Computed values

formula & symmetry & theory & average DOS within approximately ±0.2 eV of the Fermi level [states/eV per atom] & spin polarization near the Fermi level [%] & maximum atom-resolved spin moment [μB] \\
\hline
CoIr7 & Fm-3m & r2SCAN meta-GGA & 0.773 & -7.83 & 2.270 \\